Computed values

When Ag₃Ca₂Zn in Fmmm, #69 is calculated with DFT-r2SCAN, the Fermi-level DOS projected onto Ca 3d orbitals (per eV per Ca atom) is 0.45, the Fermi-level DOS projected onto Ag 4d orbitals (per eV per Ag atom) is 0.028 and the Fermi-level DOS projected onto Zn 3d orbitals (per eV per Zn atom) is 0.005.
We ran DFT-r2SCAN on CuGa₄Pd₂Sr in R3̄m, #166 and found that its Fermi-level DOS projected onto Sr 4d orbitals (per eV per Sr atom) is 0.42, its Fermi-level DOS projected onto Pd 4d orbitals (per eV per Pd atom) is 0.20, its Fermi-level DOS projected onto Cu 3d orbitals (per eV per Cu atom) is 0.10, its Fermi-level DOS projected onto Ga 4s orbitals (per eV per Ga atom) is 0.050 and its Fermi-level DOS projected onto Ga 4p orbitals (per eV per Ga atom) is 0.37.
We ran DFT-r2SCAN on As₃GaIr₄La₂ in P4̄m2, #115 and found that its Fermi-level DOS projected onto As 4p orbitals (per eV per As atom) is 0.26.
When Nb₃Ru₅ in Cmmm, #65 is calculated with DFT-r2SCAN, the Fermi-level DOS projected onto Nb 4d orbitals (per eV per Nb atom) is 0.36 and the Fermi-level DOS projected onto Ru 4d orbitals (per eV per Ru atom) is 0.60.
We ran DFT-r2SCAN on SrIrSi3 in I4mm and found that its Fermi-level DOS projected onto Sr 4d orbitals (per eV per Sr atom) is 0.24, its Fermi-level DOS projected onto Ir 5d orbitals (per eV per Ir atom) is 0.36 and its Fermi-level DOS projected onto Si 3p orbitals (per eV per Si atom) is 0.27.
When La8GeSe7 in Fm-3m is calculated with r2SCAN+rVV10, the Fermi-level DOS projected onto La 5d orbitals (per eV per La atom) is 0.78, the Fermi-level DOS projected onto La 4f orbitals (per eV per La atom) is 0.18, the Fermi-level DOS projected onto Ge 4s orbitals (per eV per Ge atom) is 0.002, the Fermi-level DOS projected onto Ge 4p orbitals (per eV per Ge atom) is 0.15 and the Fermi-level DOS projected onto Se 4p orbitals (per eV per Se atom) is 0.064.
We ran DFT-r2SCAN on Ge₂PdSc₂ in C2/m, #12 and found that its Fermi-level DOS projected onto Sc 3d orbitals (per eV per Sc atom) is 0.82, its Fermi-level DOS projected onto Pd 4d orbitals (per eV per Pd atom) is 0.21, its Fermi-level DOS projected onto Ge 4s orbitals (per eV per Ge atom) is 0.012 and its Fermi-level DOS projected onto Ge 4p orbitals (per eV per Ge atom) is 0.20.
We ran DFT-r2SCAN on Al₂Au₅ in C2/c, #15 and found that its Fermi-level DOS projected onto Au 5d orbitals (per eV per Au atom) is 0.076 and its Fermi-level DOS projected onto Al 3p orbitals (per eV per Al atom) is 0.35.
We ran DFT-r2SCAN on Cu₃Ni₃Pt in P6₃/m, #176 and found that its Fermi-level DOS projected onto Ni 3d orbitals (per eV per Ni atom) is 1.28, its Fermi-level DOS projected onto Pt 5d orbitals (per eV per Pt atom) is 0.71 and its Fermi-level DOS projected onto Cu 3d orbitals (per eV per Cu atom) is 0.15.
When Au₄GaZn in Cmc2₁, #36 is calculated with DFT-r2SCAN, the Fermi-level DOS projected onto Au 5d orbitals (per eV per Au atom) is 0.064, the Fermi-level DOS projected onto Zn 3d orbitals (per eV per Zn atom) is 0.006, the Fermi-level DOS projected onto Ga 4s orbitals (per eV per Ga atom) is 0.076 and the Fermi-level DOS projected onto Ga 4p orbitals (per eV per Ga atom) is 0.35.
We ran DFT-r2SCAN on In₉Ir₄Y₁₁ in Cmmm, #65 and found that its Fermi-level DOS projected onto Y 4d orbitals (per eV per Y atom) is 0.61, its Fermi-level DOS projected onto Ir 5d orbitals (per eV per Ir atom) is 0.35, its Fermi-level DOS projected onto In 5s orbitals (per eV per In atom) is 0.026 and its Fermi-level DOS projected onto In 5p orbitals (per eV per In atom) is 0.33.
When IrNiTi₂ in Fm3̄m, #225 is calculated with DFT-r2SCAN, the Fermi-level DOS projected onto Ti 3d orbitals (per eV per Ti atom) is 1.05, the Fermi-level DOS projected onto Ni 3d orbitals (per eV per Ni atom) is 0.77 and the Fermi-level DOS projected onto Ir 5d orbitals (per eV per Ir atom) is 0.26.
We ran DFT-r2SCAN on La₂Rh₂Zn in C2/c, #15 and found that its Fermi-level DOS projected onto La 5d orbitals (per eV per La atom) is 0.61, its Fermi-level DOS projected onto La 4f orbitals (per eV per La atom) is 0.064, its Fermi-level DOS projected onto Rh 4d orbitals (per eV per Rh atom) is 0.29 and its Fermi-level DOS projected onto Zn 3d orbitals (per eV per Zn atom) is 0.008.
When Cu₃RuZn₄ in P4/mmm, #123 is calculated with DFT-r2SCAN, the Fermi-level DOS projected onto Ru 4d orbitals (per eV per Ru atom) is 1.11, the Fermi-level DOS projected onto Cu 3d orbitals (per eV per Cu atom) is 0.080 and the Fermi-level DOS projected onto Zn 3d orbitals (per eV per Zn atom) is 0.014.
When CaScAl in P63/mmc is calculated with DFT-r2SCAN, the Fermi-level DOS projected onto Ca 3d orbitals (per eV per Ca atom) is 0.18, the Fermi-level DOS projected onto Sc 3d orbitals (per eV per Sc atom) is 0.26 and the Fermi-level DOS projected onto Al 3p orbitals (per eV per Al atom) is 0.15.
We ran DFT-r2SCAN on Mg3Ga11 in Immm and found that its Fermi-level DOS projected onto Ga 4s orbitals (per eV per Ga atom) is 0.10 and its Fermi-level DOS projected onto Ga 4p orbitals (per eV per Ga atom) is 0.26.